Computed values

We ran r2SCAN+rVV10 on a nanosheet of vanadium(III) chloride (space group R-3, No. 148) (1 layer) and found that its maximum spin magnetic moment on a single atom is 1.849 μB.